| Crystal | Space group | Theory | Result |
|---|---|---|---|
| Mg₅SiP₂ | P-1 | r2SCAN+rVV10 | E_form -0.55 eV per atom |
| Mo₃VLi₂N₆ | P6₃/mcm | DFT-r2SCAN | ρ 6.64 g cm⁻³; formation energy ΔE_cp relative to the most competing phases -64 meV atom⁻¹; E_coh per atom 5.40 eV per atom; N(E_F) 0.05 per eV per atom |